First-principles data

When the reaction [C6H8]H* + RuO4 → [C6H8]ORuO2(OH)* at a full inhibitor layer of 1-hexyne (bound by BuCCH → C6H9* + ½ H2; 6.3 per nm²) on clean ruthenium (0001) surface (1.57 nm² cell, gas at 10 Pa) is calculated with transition-state theory on rev-vdW-DF2//r²SCAN+rVV10 (remark: not checked against measurements; an unconfirmed saddle; the adsorbed precursor is ionized, so this holds only at about one per cell; with estimated vibrations), the log10(r_net / s⁻¹) per site at 150 °C, competing reactions neglected is -6.4, the log10(r_net / s⁻¹) per site at 250 °C, competing reactions neglected is -5.3 and the log10(r_net / s⁻¹) per site at 350 °C, competing reactions neglected is -4.6. When the reaction Mo(cht)(CO)3 → Mo(cht)(CO)2* + CO* (Mo(cht)(CO)3 = tricarbonyl(cycloheptatriene)molybdenum) at a full inhibitor layer of butanethiol (bound by BuSH → C4H9S* + ½ H2; 6.1 per nm²) on clean tungsten (110) surface (1.48 nm² cell, gas at 10 Pa) is calculated with transition-state theory on rev-vdW-DF2//r²SCAN+rVV10 (remark: not checked against measurements; from a constrained structure, not a true saddle; its electronic state is in doubt; the final products' energy is unknown; the inhibitors move aside, over an unknown barrier; with estimated vibrations), the log10(r_net / s⁻¹) per site at 150 °C, competing reactions neglected is -97.6, the log10(r_net / s⁻¹) per site at 250 °C, competing reactions neglected is -79.8 and the log10(r_net / s⁻¹) per site at 350 °C, competing reactions neglected is -67.6. When the reaction Si-H* + Hf(NEtMe)4 → Si-Hf(NEtMe)3* + HNEtMe (Hf(NEtMe)4 = tetrakis(ethylmethylamido)hafnium) on hydrogen-terminated silicon (110) surface with one H atom on each topmost Si (1.25 nm² cell, gas at 10 Pa) is calculated with transition-state theory on r²SCAN+rVV10 (remark: this method missed its lab check on sticking probabilities; a higher saddle may lie on the way; crowded by its periodic images), the log10(r_net / s⁻¹) per site at 150 °C, competing reactions neglected is -3.7, the log10(r_net / s⁻¹) per site at 250 °C, competing reactions neglected is -3.6, the log10(r_net / s⁻¹) per site at 350 °C, competing reactions neglected is -3.4 and the log10(r_net / s⁻¹) per site at 450 °C, competing reactions neglected is -3.3. When the reaction MoOCl3* + H2 → MoHCl3(OH)* on hydroxylated monoclinic ZrO2(-111), with 4.5 bridging OH per nm², carrying the product of O-H* + MoOCl4 → O-MoOCl3* + HCl (1.33 nm² cell, gas at 10 Pa) is calculated with transition-state theory on r²SCAN+rVV10 (remark: not checked against measurements; the product can fall back, so it assumes a further step that takes 1 s; with estimated vibrations), the log10(r_net / s⁻¹) per site at 150 °C, competing reactions neglected is -20.5, the log10(r_net / s⁻¹) per site at 250 °C, competing reactions neglected is -18.7, the log10(r_net / s⁻¹) per site at 350 °C, competing reactions neglected is -17.6 and the log10(r_net / s⁻¹) per site at 450 °C, competing reactions neglected is -16.8. When the reaction [C4H9S]* + SiH(NMe2)3 → NMe2* + [C4H9S]SiH(NMe2)2 (SiH(NMe2)3 = tris(dimethylamino)silane) at a full inhibitor layer of butanethiol (bound by BuSH → C4H9S* + ½ H2; 6.1 per nm²) on clean copper (111) surface (1.48 nm² cell, gas at 10 Pa) is calculated with transition-state theory on rev-vdW-DF2//r²SCAN+rVV10 (remark: not checked against measurements; a surface atom is drawn up, over an unknown barrier; an inhibitor lifts off the surface, over an unknown barrier; from a constrained structure, not a true saddle; the final products' energy is unknown; with estimated vibrations), the log10(r_net / s⁻¹) per site at 150 °C, competing reactions neglected is -56.0, the log10(r_net / s⁻¹) per site at 250 °C, competing reactions neglected is -45.7 and the log10(r_net / s⁻¹) per site at 350 °C, competing reactions neglected is -38.7. When the reaction Ru(EtCp)2 → C14H17Ru* + H* (by C-H scission, on the surface's metal atoms; Ru(EtCp)2 = bis(ethylcyclopentadienyl)ruthenium) on bare TaN(100), cubic phase, distorted (1.54 nm² cell, gas at 10 Pa) is calculated with transition-state theory on optB88-vdW//r²SCAN+rVV10 (remark: r2SCAN+rVV10 missed its lab check on sticking probabilities; a higher saddle may lie on the way; a structure isn't fully relaxed; its electronic state is in doubt; the ideal slab's distortion is peculiar to this cell; with estimated vibrations), the log10(r_net / s⁻¹) per site at 150 °C, competing reactions neglected is -0.2, the log10(r_net / s⁻¹) per site at 250 °C, competing reactions neglected is -0.6, the log10(r_net / s⁻¹) per site at 350 °C, competing reactions neglected is -0.9 and the log10(r_net / s⁻¹) per site at 450 °C, competing reactions neglected is -1.0. When the reaction O-H* + MoO2Cl2 → O-MoO2Cl* + HCl at a full inhibitor layer of butylsilane (bound by SiH3(nBu) + H* → SiC4H11* + H2; 2.7 per nm²), less one molecule per cell, on amorphous Al2O3 surface with an OH density of 7.2 nm⁻² (1.11 nm² cell, gas at 10 Pa) is calculated with transition-state theory on optB88-vdW//r²SCAN+rVV10 (remark: not checked against measurements; a higher saddle may lie on the way; an unconfirmed saddle; one patch of a glass that a learned potential made; the separated products may be too high; the slab has a lower form; with estimated vibrations), the log10(r_net / s⁻¹) per site at 250 °C, competing reactions neglected is 2.3, the log10(r_net / s⁻¹) per site at 400 °C, competing reactions neglected is 1.6 and the log10(r_net / s⁻¹) per site at 550 °C, competing reactions neglected is 1.1. When the reaction [C11H19O2]* + Mo(CO)6 → [C11H19O2]Mo(CO)5* + CO at a full inhibitor layer of 2,2,6,6-tetramethyl-3,5-heptanedione (enol) (bound by Hthd → C11H19O2* + ½ H2; 1.7 per nm²) on TiN (100), bare (1.78 nm² cell, gas at 10 Pa) is calculated with transition-state theory on rev-vdW-DF2//r²SCAN+rVV10 (remark: not checked against measurements; from a constrained structure, not a true saddle; its electronic state is in doubt; with estimated vibrations), the log10(r_net / s⁻¹) per site at 150 °C, competing reactions neglected is -28.0, the log10(r_net / s⁻¹) per site at 250 °C, competing reactions neglected is -23.0 and the log10(r_net / s⁻¹) per site at 350 °C, competing reactions neglected is -19.6. We ran transition-state theory on optB88-vdW//r²SCAN+rVV10 on the reaction O-H* + Hf(OiPr)4 → O-Hf(OiPr)3* + iPrOH (Hf(OiPr)4 = tetraisopropoxohafnium) on amorphous HfO2 surface with an OH density of 6.7 nm⁻² (2.39 nm² cell, gas at 10 Pa) (remark: r2SCAN+rVV10 missed its lab check on sticking probabilities; one patch of a glass that a learned potential made) and found that its log10(r_net / s⁻¹) per site at 150 °C, competing reactions neglected is -0.4, its log10(r_net / s⁻¹) per site at 250 °C, competing reactions neglected is 3.0, its log10(r_net / s⁻¹) per site at 350 °C, competing reactions neglected is 4.0 and its log10(r_net / s⁻¹) per site at 450 °C, competing reactions neglected is 4.0. We ran transition-state theory on rev-vdW-DF2//r²SCAN+rVV10 on the reaction Ru(tmm)(CO)3 → Ru(tmm)(CO)2* + CO (Ru(tmm)(CO)3 = tricarbonyl(trimethylenemethane)ruthenium) at a full inhibitor layer of butylphosphonic acid (bound by BuPO3H2 + OH* → PC4H10O3* + H2O; 3.8 per nm²), less one molecule per cell, on model ruthenium native oxide, disordered RuO2 on Ru(0001), OH density 3.8 per nm² (1.57 nm² cell, gas at 10 Pa) (remark: not checked against measurements; from a constrained structure, not a true saddle; its electronic state is in doubt; one patch of a glass that a learned potential made; the final products' energy is unknown; the reference layer relaxed to a lower form; with estimated vibrations) and found that its log10(r_net / s⁻¹) per site at 150 °C, competing reactions neglected is -42.6, its log10(r_net / s⁻¹) per site at 250 °C, competing reactions neglected is -34.6 and its log10(r_net / s⁻¹) per site at 350 °C, competing reactions neglected is -29.2. We ran transition-state theory on r²SCAN+rVV10 on the reaction Ru(chd)(CO)2* + H2 → Ru(chd)(CO)2(H2) (which leaves the surface) on AlN(0001), with NH2 on three in four of the top Al atoms and NH3 on the rest, carrying the product of Ru(chd)(CO)3 → Ru(chd)(CO)2* + CO (1.00 nm² cell, gas at 10 Pa) (remark: not checked against measurements; a barrierless path may exist; the polar slab has an unscreened field; the surface rearranged as it relaxed) and found that its log10(r_net / s⁻¹) per site at 150 °C, competing reactions neglected is 2.4, its log10(r_net / s⁻¹) per site at 250 °C, competing reactions neglected is 2.9, its log10(r_net / s⁻¹) per site at 350 °C, competing reactions neglected is 3.2 and its log10(r_net / s⁻¹) per site at 450 °C, competing reactions neglected is 3.5. We ran transition-state theory on ωB97M-V//r²SCAN+rVV10 on the reaction O-H* + Hf(MeCp)2Me(OMe) → O-Hf(MeCp)2(OMe)* + CH4 (Hf(MeCp)2Me(OMe) = methoxo(methyl)bis(methylcyclopentadienyl)hafnium) on 4H-SiC(0001) with 1 ML of OH (one atop each surface Si) (0.98 nm² cell, gas at 10 Pa) (remark: r2SCAN+rVV10 missed its lab check on sticking probabilities; on the hexagonally stacked one of this polytype's two terraces; the saddle may be that of another motion) and found that its log10(r_net / s⁻¹) per site at 150 °C, competing reactions neglected is -10.5, its log10(r_net / s⁻¹) per site at 250 °C, competing reactions neglected is -9.3, its log10(r_net / s⁻¹) per site at 350 °C, competing reactions neglected is -8.5 and its log10(r_net / s⁻¹) per site at 450 °C, competing reactions neglected is -7.9. When the reaction MoO2(acac)* + H2 → MoHO2* + Hacac on amorphous MoO3 with 4.1 OH per nm² (a model of molybdenum's native oxide), carrying the product of O-H* + MoO2(acac)2 → O-MoO2(acac)* + Hacac (1.46 nm² cell, gas at 10 Pa) is calculated with transition-state theory on r²SCAN+rVV10 (remark: not checked against measurements; from a constrained structure, not a true saddle; one patch of a glass that a learned potential made; the precursor's own reaction is doubtful; with estimated vibrations), the log10(r_net / s⁻¹) per site at 150 °C, competing reactions neglected is -17.6, the log10(r_net / s⁻¹) per site at 250 °C, competing reactions neglected is -12.7, the log10(r_net / s⁻¹) per site at 350 °C, competing reactions neglected is -9.5 and the log10(r_net / s⁻¹) per site at 450 °C, competing reactions neglected is -7.1. We ran transition-state theory on optB88-vdW//r²SCAN+rVV10 on the reaction C6H17N2Si* → CH2* + C5H15N2Si* at a full inhibitor layer of bis(dimethylamino)dimethylsilane (bound by SiMe2(NMe2)2 → SiC6H17N2* + ½ H2; 0.7 per nm²) on clean cobalt (0001) surface (1.47 nm² cell) (remark: r2SCAN+rVV10 missed its lab check on layers' densities and losses; faster ways of decomposing weren't searched; the product can fall back, so it assumes a further step that takes 1 s; the products may lie far above their lowest places; with estimated vibrations) and found that its log10(r_net / s⁻¹) per site at 150 °C, competing reactions neglected is 0.4, its log10(r_net / s⁻¹) per site at 250 °C, competing reactions neglected is 0.2, its log10(r_net / s⁻¹) per site at 350 °C, competing reactions neglected is 0.1 and its log10(r_net / s⁻¹) per site at 450 °C, competing reactions neglected is 0.0. We ran transition-state theory on optB88-vdW//r²SCAN+rVV10 on the reaction MoO2(acac)* + H2 → MoHO2* + Hacac on amorphous WO3 with 4.1 OH per nm² (a model of tungsten's native oxide), carrying the product of MoO2(acac)2 → MoO2(acac)* + acac* (1.46 nm² cell, gas at 10 Pa) (remark: not checked against measurements; a structure isn't fully relaxed; one patch of a glass that a learned potential made; the precursor's own reaction is doubtful) and found that its log10(r_net / s⁻¹) per site at 150 °C, competing reactions neglected is -12.2, its log10(r_net / s⁻¹) per site at 250 °C, competing reactions neglected is -8.6, its log10(r_net / s⁻¹) per site at 350 °C, competing reactions neglected is -6.6 and its log10(r_net / s⁻¹) per site at 450 °C, competing reactions neglected is -5.3. When the reaction C5H7O2* + H2 → Hacac + H* at a full inhibitor layer of acetylacetone (enol) (bound by Hacac → C5H7O2* + ½ H2; 2.4 per nm²) on bare Pt(111) (1.67 nm² cell, gas at 10 Pa) is calculated with transition-state theory on optB88-vdW//r²SCAN+rVV10 (remark: r2SCAN+rVV10 missed its lab check on layers' densities and losses; the loss may only thin the layer; the saddle may be that of another motion), the log10(r_net / s⁻¹) per site at 150 °C, competing reactions neglected is -2.5, the log10(r_net / s⁻¹) per site at 250 °C, competing reactions neglected is -1.4, the log10(r_net / s⁻¹) per site at 350 °C, competing reactions neglected is -0.6 and the log10(r_net / s⁻¹) per site at 450 °C, competing reactions neglected is 0.0. When the reaction O-H* + HfCl4 → O-HfCl3* + HCl at a full inhibitor layer of butylphosphonic acid (bound by BuPO3H2 → PC4H10O3* + H*; 2.8 per nm²), less one molecule per cell, on wurtzite CoO(0001) with 5.7 bridging OH per nm² (a model of native cobalt oxide) (1.40 nm² cell, gas at 10 Pa) is calculated with transition-state theory on optB88-vdW//r²SCAN+rVV10 (remark: not checked against measurements; a surface atom is drawn up, over an unknown barrier; from a constrained structure, not a true saddle; the separated products may be too high; this method nearly closes the oxide's gap; with estimated vibrations), the log10(r_net / s⁻¹) per site at 150 °C, competing reactions neglected is -4.1, the log10(r_net / s⁻¹) per site at 250 °C, competing reactions neglected is -0.8 and the log10(r_net / s⁻¹) per site at 350 °C, competing reactions neglected is 1.4. We ran transition-state theory on ωB97M-V//r²SCAN+rVV10 on the reaction PH2(tBu) → PH(tBu)* + H* (PH2(tBu) = (tert-butyl)phosphine) on dimerized (100) face of Si0.5Ge0.5 (2×1 reconstruction, every dimer atom singly H-terminated) (1.22 nm² cell, gas at 10 Pa) (remark: r2SCAN+rVV10 missed its lab check on sticking probabilities; one random arrangement of the alloy; the product can fall back, so it assumes a further step that takes 1 s) and found that its log10(r_net / s⁻¹) per site at 150 °C, competing reactions neglected is -9.4, its log10(r_net / s⁻¹) per site at 250 °C, competing reactions neglected is -8.8, its log10(r_net / s⁻¹) per site at 350 °C, competing reactions neglected is -9.4 and its log10(r_net / s⁻¹) per site at 450 °C, competing reactions neglected is -9.9. When the reaction MoF6 → MoF6* (between the inhibitors) at a full inhibitor layer of trimethoxy(propyl)silane (bound by Si(nPr)(OMe)3 → SiC5H13O2* + CH2O* + ½ H2; 2.0 per nm²) on clean molybdenum (110) surface (1.54 nm² cell, gas at 10 Pa) is calculated with transition-state theory on r²SCAN+rVV10 (remark: not checked against measurements; from a constrained structure, not a true saddle; other bonds change too; the adsorbed precursor is ionized, so this holds only at about one per cell; the top may be a constrained point on the way into the layer; with estimated vibrations), the log10(r_net / s⁻¹) per site at 250 °C, competing reactions neglected is 4.2, the log10(r_net / s⁻¹) per site at 400 °C, competing reactions neglected is 4.1 and the log10(r_net / s⁻¹) per site at 550 °C, competing reactions neglected is 4.1. We ran transition-state theory on HSE06-D3(BJ)//r²SCAN+rVV10 on the reaction Ge-H* + SiCl4 → Ge-Cl* + SiHCl3 on Ge(100)-(2×1), with one H on each dimer atom (1.28 nm² cell, gas at 10 Pa) (remark: r2SCAN+rVV10 missed its lab check on sticking probabilities) and found that its log10(r_net / s⁻¹) per site at 150 °C, competing reactions neglected is -11.6, its log10(r_net / s⁻¹) per site at 250 °C, competing reactions neglected is -9.3, its log10(r_net / s⁻¹) per site at 350 °C, competing reactions neglected is -7.7 and its log10(r_net / s⁻¹) per site at 450 °C, competing reactions neglected is -6.6. We ran transition-state theory on ωB97M-V//r²SCAN+rVV10 on the reaction Ru(PhEt)(Et-chd) → Ru(PhEt)* + Et-chd (Ru(PhEt)(Et-chd) = (1-ethyl-1,4-cyclohexadiene)(ethylbenzene)ruthenium) at a full inhibitor layer of (dimethylamino)trimethylsilane (bound by SiMe3(NMe2) + H* → SiC3H9* + C2H7N; 2.8 per nm²), less one molecule per cell, on amorphous SiO2 surface with an OH density of 4.1 nm⁻² (1.45 nm² cell, gas at 10 Pa) (remark: not checked against measurements; a spectator ligand has slipped on or left its metal; from a constrained structure, not a true saddle; one patch of a glass that a learned potential made; the constraint may raise the top; the slab has a lower form; the true top may be higher; with estimated vibrations) and found that its log10(r_net / s⁻¹) per site at 150 °C, competing reactions neglected is -22.4, its log10(r_net / s⁻¹) per site at 250 °C, competing reactions neglected is -18.5 and its log10(r_net / s⁻¹) per site at 350 °C, competing reactions neglected is -15.9.